DFT results

BeZnTeSe (space group P1) by LDA → mixing enthalpy with respect to R3m BeZnTe2 and R3m BeZnSe2 34.55 meV per atom